Calculated properties

Q: What does r2SCAN shifted to the HSE06 gap give for K2SeS2O6 in P2_1/c, no. 14?
A: The refractive index at 589 nm for light polarized along b is 1.64, the n(589 nm) at 8° from the a axis is 1.71 and the n (λ = 589 nm, E nearly ⊥ ab) is 1.79.

Task: estimate the r2SCAN result for Cu2Cr3NbS8 in Pmna, no. 53.
Answer: largest sphere-integrated spin magnetisation 2.73 Bohr magnetons and altermagnetic stabilisation energy, min E_other − min E_AM -9.6 meV per magnetic atom

Task: estimate the r2SCAN result for SrNi3Ge2 in P63/mmc.
Answer: main component V_zz of the EFG tensor at Sr -3.91 ×10²¹ V/m², η_Q(Sr) 0.00, absolute value of the nuclear quadrupole coupling constant of strontium 28.8 MHz, highest nuclear quadrupole resonance frequency of strontium 4.80 MHz, main component V_zz of the EFG tensor at Ge 1.73 ×10²¹ V/m² and η_Q(Ge) 0.00

Q: What does r2SCAN+rVV10 give for Ba2RhZn in P63/mmc?
A: The average Ba Bader charge is 0.79 e, the average Rh Bader charge is -1.33 e and the average Zn Bader charge is -0.26 e.

Q: What does r2SCAN give for LaNpN2Te in Cmcm?
A: The effective DOS N_v (T = 300 K) is 1.3e+20 per cm³, the spacing between the uppermost valence band and the next one of like spin is 0.02 eV and the separation of the valence-band edges of the two spin channels is 0.19 eV.

Task: estimate the HSE06 result for SrTa4O11 in P6_322, no. 182.
Answer: computed energy band gap 5.1 eV

Task: estimate the r2SCAN result for Ti6CoGe2 in P-62m, no. 189.
Answer: d_NN(Ti–Co) 2.39 Å and d_NN(Ti–Ge) 2.70 Å

Q: What does HSE06 give for Cs2Sr2AsP in P4mm, no. 99?
A: The computed minimum direct band gap is 1.99 eV and the computed band-gap energy (incl. SOC) is 1.82 eV.